According to LAK, a neutral missing La atom in Al2Mn2LaC in P4/mmm (24-site supercell) has a density of states within about 0.4 eV of the Fermi energy of 0.493 states/eV per atom, a spin polarization near the Fermi level of 8.60 % and a largest on-site spin moment of 2.900 μB.